Simulation summary

| formula | system | theory | remark | result |
|---|---|---|---|---|
| α-cristobalite SiO2(101) at a single-silanol coverage of 4.9 groups/nm² | etch step (*NH)(*O)2SiF + H2O(g) → (*NH)(*O)SiF(OH) + *OH (H2O breaking the Si-O back bond; NH in place of one of the site's O neighbours), cell area 1.63 nm² | transition-state theory on HSE06-D3(BJ)//r2SCAN+rVV10 with a ωB97M-V cluster correction | r2SCAN+rVV10 missed its lab check on barriers; a higher saddle may lie on the way | log10 reaction rate (s⁻¹ per free site, from gas, 1 Torr, 25 °C) -19.0; log10 reaction rate (s⁻¹ per free site, from gas, 1 Torr, 250 °C) -10.2; log10 reaction rate (s⁻¹ per free site, from gas, 1 Torr, 600 °C) -5.3; log10 of the rate constant in s⁻¹ for reaction from the adsorbed state at 25 °C -18.5; log10 of the rate constant in s⁻¹ for reaction from the adsorbed state at 250 °C -5.6; log10 of the rate constant in s⁻¹ for reaction from the adsorbed state at 600 °C 1.3 |
| mono-H-terminated Si(111), one H per top-layer Si | etch step H2O2(g) → H2O (near the surface, with no covalent bond to it) + O (on a further Si and a further H), with the surface's Si-H parted (the first reaction of H2O2 near the Si-H end group's bond of (*Si)3SiH), 1.15 nm² supercell | transition-state theory on HSE06-D3(BJ)//r2SCAN+rVV10 | r2SCAN+rVV10 missed its lab check on barriers; another bond may react more easily | log10 of the rate per empty site in s⁻¹ for gas-phase reactant at 1 Torr crossing the barrier at 25 °C -14.8; log10 of the rate per empty site in s⁻¹ for gas-phase reactant at 1 Torr crossing the barrier at 250 °C -7.1; log10 of the rate per empty site in s⁻¹ for gas-phase reactant at 1 Torr crossing the barrier at 600 °C -2.7; log10 of the rate constant (s⁻¹) from the adsorbed state at 25 °C -7.4; log10 of the rate constant (s⁻¹) from the adsorbed state at 250 °C 1.1 |